Al2Dy (Fd-3m) by r²SCAN -> electron phonon coupling lambda 0.49, three lowest branches share of lambda 24 %, superconducting temperature without 4f moments 1.3 K, superconducting temperature anisotropic without 4f moments 1.5 K, superconducting temperature by McMillan's formula without 4f moments 1.5 K, superconducting temperature by Allen and Dynes formula without 4f moments 1.6 K
HfAu (P4/nmm) by r²SCAN -> electron phonon coupling lambda 0.26, three lowest branches share of lambda 38 %, superconducting temperature 0.00 K, superconducting temperature anisotropic 0.00 K, Sommerfeld coefficient with phonon enhancement 2.8 mJ/(K² mol of formula units), states of both spins at Fermi level 0.46 per eV per atom